| Formula | Symmetry | Functional | Result |
|---|---|---|---|
| AuCaFeP | #129 | r2SCAN | worst-axis resistivity scaling figure of merit ρ_0 × λ 52.5 ×10⁻¹⁶ Ω m² |
| Zn2Ga2Bi | I4/mmm | r2SCAN | enthalpy of formation 0.1 eV atom⁻¹ |
| Ge₄In₂Ir₄La | #121 | r2SCAN | interband imaginary permittivity ε″ at 3 eV 20; interband imaginary permittivity ε″ at 5 eV 11 |
| CaPdTeO6 | P-31c | r2SCAN | band gap pressure coefficient 15.8 meV/GPa; calculated band gap volume deformation potential -1.61 eV; calculated logarithmic volume derivative of the minimum direct bandgap -1.65 eV; B 102 GPa |
| C16H15NO2S | P-1 | r²SCAN+rVV10 | m_e* at 6° from a 8.7 m0; electron effective mass at 4° from the b axis 29 m0 |
| Ag₂GaTe₄Tl | #82 | r²SCAN+rVV10 | distance between the nearest gallium and tellurium atoms 2.63 Å; distance between the nearest silver and tellurium atoms 2.76 Å; distance between the nearest thallium and tellurium atoms 2.87 Å |
| FeIrO₆Zn | #163 | r²SCAN+U | magnetization M 0.0 μ_B/atom |
| CsF₆GeV | #1 | HSE06 | magnitude of the largest V magnetic moment within atomic spheres 1.46 Bohr magnetons |